Simulation summary

| Compound | Method | Remark | Result |
|---|---|---|---|
| amorphous In60Sn40 oxide | r2SCAN+rVV10 | a learned potential made the glass | harmonic heat capacity (100 K) 0.160 J/(g K); harmonic heat capacity (150 K) 0.234 J/(g K); harmonic heat capacity (200 K) 0.292 J/(g K); harmonic heat capacity (250 K) 0.334 J/(g K); harmonic heat capacity (300 K) 0.364 J/(g K); harmonic heat capacity (400 K) 0.402 J/(g K) |
| non-crystalline Ge<sub>18</sub>Se<sub>24</sub>S<sub>58</sub> (at.%) | r2SCAN+rVV10 | a learned potential made the glass | harmonic heat capacity (100 K) 0.274 J/(g K); harmonic heat capacity (150 K) 0.348 J/(g K); harmonic heat capacity (200 K) 0.395 J/(g K); harmonic heat capacity (250 K) 0.423 J/(g K); harmonic heat capacity (300 K) 0.442 J/(g K); harmonic heat capacity (400 K) 0.462 J/(g K) |
| non-crystalline (B<sub>2</sub>O<sub>3</sub>)<sub>0.52</sub>(P<sub>2</sub>O<sub>5</sub>)<sub>0.22</sub>(Al<sub>2</sub>O<sub>3</sub>)<sub>0.18</sub>(Li<sub>2</sub>O)<sub>0.08</sub> | r2SCAN+rVV10 | a learned potential made the glass | harmonic heat capacity (100 K) 0.311 J/(g K); harmonic heat capacity (150 K) 0.470 J/(g K); harmonic heat capacity (200 K) 0.610 J/(g K); harmonic heat capacity (250 K) 0.731 J/(g K); harmonic heat capacity (300 K) 0.835 J/(g K); harmonic heat capacity (400 K) 0.999 J/(g K) |
| amorphous Ge26As19Sn5Te50 | r2SCAN+rVV10 | a learned potential made the glass | harmonic heat capacity (100 K) 0.186 J/(g K); harmonic heat capacity (150 K) 0.213 J/(g K); harmonic heat capacity (200 K) 0.225 J/(g K); harmonic heat capacity (250 K) 0.231 J/(g K); harmonic heat capacity (300 K) 0.234 J/(g K); harmonic heat capacity (400 K) 0.238 J/(g K) |
| amorphous Ta59Lu22Si19 oxide | r2SCAN+rVV10 | a learned potential made the glass | harmonic heat capacity (100 K) 0.135 J/(g K); harmonic heat capacity (150 K) 0.195 J/(g K); harmonic heat capacity (200 K) 0.243 J/(g K); harmonic heat capacity (250 K) 0.280 J/(g K); harmonic heat capacity (300 K) 0.308 J/(g K); harmonic heat capacity (400 K) 0.347 J/(g K) |
| non-crystalline (SiO<sub>2</sub>)<sub>0.77</sub>(ZrO<sub>2</sub>)<sub>0.23</sub> | r2SCAN+rVV10 | a learned potential made the glass | harmonic heat capacity (500 K) 0.807 J/(g K); harmonic heat capacity (600 K) 0.855 J/(g K) |
| non-crystalline Ge<sub>36</sub>As<sub>20</sub>Se<sub>44</sub> (at.%) | r2SCAN+rVV10 | a learned potential made the glass | harmonic heat capacity (100 K) 0.221 J/(g K); harmonic heat capacity (150 K) 0.269 J/(g K); harmonic heat capacity (200 K) 0.292 J/(g K); harmonic heat capacity (250 K) 0.304 J/(g K); harmonic heat capacity (300 K) 0.311 J/(g K); harmonic heat capacity (400 K) 0.318 J/(g K) |
| amorphous Ta77N23 | r2SCAN | a learned potential made the glass; some cells are partly ordered | harmonic heat capacity (100 K) 0.102 J/(g K); harmonic heat capacity (150 K) 0.125 J/(g K); harmonic heat capacity (200 K) 0.138 J/(g K); harmonic heat capacity (250 K) 0.148 J/(g K); harmonic heat capacity (300 K) 0.154 J/(g K); harmonic heat capacity (400 K) 0.162 J/(g K) |
| non-crystalline Sb<sub>15</sub>Se<sub>54</sub>S<sub>31</sub> (at.%) | r2SCAN+rVV10 | a learned potential made the glass | harmonic heat capacity (500 K) 0.343 J/(g K); harmonic heat capacity (600 K) 0.346 J/(g K) |
| non-crystalline (HfO<sub>2</sub>)<sub>0.47</sub>(SiO<sub>2</sub>)<sub>0.31</sub>(ZrO<sub>2</sub>)<sub>0.22</sub> | r2SCAN+rVV10 | a learned potential made the glass | harmonic heat capacity (100 K) 0.145 J/(g K); harmonic heat capacity (150 K) 0.221 J/(g K); harmonic heat capacity (200 K) 0.281 J/(g K); harmonic heat capacity (250 K) 0.328 J/(g K); harmonic heat capacity (300 K) 0.364 J/(g K); harmonic heat capacity (400 K) 0.414 J/(g K) |
| non-crystalline C<sub>75</sub>H<sub>25</sub> (ρ = 2.478 g/cm³) | r2SCAN+rVV10 | a learned potential made the glass | harmonic heat capacity (100 K) 0.0981 J/(g K); harmonic heat capacity (150 K) 0.235 J/(g K); harmonic heat capacity (200 K) 0.403 J/(g K); harmonic heat capacity (250 K) 0.587 J/(g K); harmonic heat capacity (300 K) 0.774 J/(g K); harmonic heat capacity (400 K) 1.12 J/(g K) |
| non-crystalline Sn<sub>15</sub>Te<sub>85</sub> (at.%) | r2SCAN+rVV10 | a learned potential made the glass | harmonic heat capacity (500 K) 0.196 J/(g K); harmonic heat capacity (600 K) 0.196 J/(g K) |
| amorphous Ge42As24Se34 | r2SCAN+rVV10 | a learned potential made the glass | harmonic heat capacity (100 K) 0.223 J/(g K); harmonic heat capacity (150 K) 0.271 J/(g K); harmonic heat capacity (200 K) 0.294 J/(g K); harmonic heat capacity (250 K) 0.306 J/(g K); harmonic heat capacity (300 K) 0.314 J/(g K); harmonic heat capacity (400 K) 0.321 J/(g K) |
| non-crystalline As<sub>49</sub>Se<sub>51</sub> (at.%) | r2SCAN+rVV10 | a learned potential made the glass | harmonic heat capacity (500 K) 0.318 J/(g K); harmonic heat capacity (600 K) 0.320 J/(g K) |
| non-crystalline Hf<sub>0.8</sub>Si<sub>0.2</sub>O<sub>0.839</sub>N<sub>0.774</sub> | r2SCAN+rVV10 | a learned potential made the glass | harmonic heat capacity (500 K) 0.328 J/(g K); harmonic heat capacity (600 K) 0.341 J/(g K) |
| non-crystalline S<sub>66.67</sub>Ge<sub>33.33</sub> | r2SCAN+rVV10 | a learned potential made the glass | harmonic heat capacity (500 K) 0.521 J/(g K); harmonic heat capacity (600 K) 0.529 J/(g K) |
| non-crystalline B<sub>57</sub>Si<sub>43</sub> (ρ = 2.421 g/cm³) | r2SCAN+rVV10 | a learned potential made the glass | harmonic heat capacity (500 K) 1.14 J/(g K); harmonic heat capacity (600 K) 1.20 J/(g K) |
| amorphous Sn60Zn33Al7 oxide | r2SCAN+rVV10 | a learned potential made the glass | harmonic heat capacity (100 K) 0.174 J/(g K); harmonic heat capacity (150 K) 0.260 J/(g K); harmonic heat capacity (200 K) 0.326 J/(g K); harmonic heat capacity (250 K) 0.376 J/(g K); harmonic heat capacity (300 K) 0.413 J/(g K); harmonic heat capacity (400 K) 0.460 J/(g K) |
| non-crystalline Si<sub>13</sub>Sb<sub>20</sub>Te<sub>35</sub>Se<sub>32</sub> (at.%) | r2SCAN+rVV10 | a learned potential made the glass | harmonic heat capacity (500 K) 0.249 J/(g K); harmonic heat capacity (600 K) 0.251 J/(g K) |
| non-crystalline Ge<sub>36</sub>Sb<sub>26</sub>Se<sub>38</sub> (at.%) | r2SCAN+rVV10 | a learned potential made the glass | harmonic heat capacity (500 K) 0.279 J/(g K); harmonic heat capacity (600 K) 0.281 J/(g K) |
| amorphous Hf65Ti19La16 oxide | r2SCAN+rVV10 | a learned potential made the glass | harmonic heat capacity (100 K) 0.134 J/(g K); harmonic heat capacity (150 K) 0.198 J/(g K); harmonic heat capacity (200 K) 0.248 J/(g K); harmonic heat capacity (250 K) 0.285 J/(g K); harmonic heat capacity (300 K) 0.313 J/(g K); harmonic heat capacity (400 K) 0.347 J/(g K) |
| non-crystalline (HfO<sub>2</sub>)<sub>0.51</sub>(TiO<sub>2</sub>)<sub>0.49</sub> | r2SCAN+rVV10 | a learned potential made the glass | harmonic heat capacity (500 K) 0.451 J/(g K); harmonic heat capacity (600 K) 0.468 J/(g K) |
| non-crystalline (ZrO<sub>2</sub>)<sub>0.543</sub>(HfO<sub>2</sub>)<sub>0.309</sub>(Lu<sub>2</sub>O<sub>3</sub>)<sub>0.064</sub>(TiO<sub>2</sub>)<sub>0.085</sub> | r2SCAN+rVV10 | a learned potential made the glass | harmonic heat capacity (100 K) 0.145 J/(g K); harmonic heat capacity (150 K) 0.224 J/(g K); harmonic heat capacity (200 K) 0.285 J/(g K); harmonic heat capacity (250 K) 0.330 J/(g K); harmonic heat capacity (300 K) 0.363 J/(g K); harmonic heat capacity (400 K) 0.404 J/(g K) |
| non-crystalline SiO<sub>1.634</sub>N<sub>0.244</sub> | r2SCAN+rVV10 | a learned potential made the glass | harmonic heat capacity (500 K) 0.967 J/(g K); harmonic heat capacity (600 K) 1.03 J/(g K) |